Simulation summary

GGA-PBE run on ReMo3Sb2S4 (Pm) finished: average volume per atom = 19.3 Å^3/atom